According to PBEsol+SOC, Ti3Zn2Ga (space group No. 65) has an electronic density of states near the Fermi level (within about 0.2 eV) of 0.942 states/eV per atom.
According to LDA, Sr2Ru4Si3Ge (space group No. 38) has an electronic density of states near the Fermi level (within about 0.2 eV) of 0.394 states/eV per atom.